Calculated properties

Task: estimate the AM05 result for Sr2PbC3O9 in C2 (remark: doubtful: it includes the strain energy of another functional's geometry).
Answer: energy of mixing from PbCO3 and SrCO3 in the R32 structure -5.309 meV/atom

Task: estimate the r2SCAN meta-GGA result for the point defect Sb$_{N}$ (3-fold site) in orthorhombic P$_4$N$_6$O in Pnnm, No. 58 (1 in 24).
Answer: computed widest gap near the Fermi level 3.310 eV and computed gap between filled and empty levels 3.310 eV

Task: estimate the OFR2 result for tetragonal WMo$_{14}$Al in P4/mmm, No. 123.
Answer: density of states within about 0.4 eV of the Fermi level 0.583 states/eV per atom

Q: What does r²SCAN+D3(BJ) give for the (010) surface of Ba2SrReO6 in C2/m (11.9 Å film)?
A: The density of states within about 0.2 eV of the Fermi level is 0.577 states/eV per atom.